According to r²SCAN+rVV10, Ag adatom on free-standing monolayer 2H-WSe₂ (remark: not checked against measurements) has a formation enthalpy of the neutral defect with respect to fcc Ag of 2.45 eV. According to r²SCAN+rVV10, O₂_Se defect in free-standing single-layer 2H-MoSe₂ (remark: not checked against measurements) has a zero-charge defect formation energy, reservoirs O₂ gas and elemental solid Se of -1.49 eV.